Formula  Space group  Method  Bulk modulus B [GPa]
RuN3Cl2  P-1  r²SCAN+rVV10  24
BaAu2SiTe4  I222  r²SCAN+rVV10  28
barium calcium cerium arsenide (Ba3CaCe4As8)  R-3m  r²SCAN+rVV10  59
Zn2SiO4  Pc  r²SCAN  90
hafnium rhenium boride (Hf2ReB2)  P4/mbm  GGA-PBEsol  248
Ag3SbS4  Pmn2_1  r²SCAN  51
beryllium cobalt oxide (BeCo2O4)  Fd-3m  r²SCAN+U  246
zirconium nitride (Zr8N7)  Fm-3m  r²SCAN  237
CuZn2Ga  Pmm2  r²SCAN+rVV10  107
TaMoCN  P3m1  r²SCAN  355
bismuth tantalum oxide (BiTa7O19)  P-6c2  r²SCAN  200
Co-Ni-Be compound CoNi4Be8  I4/mmm  r²SCAN  179
Mg13O12(O2)  R-3  r²SCAN  160
lithium lanthanum antimonide (Li3LaSb2)  P-3m1  r²SCAN  43
gallium aluminum oxide (GaAl3O6)  Ia-3  r²SCAN  233
YCF  C2/m  r²SCAN  78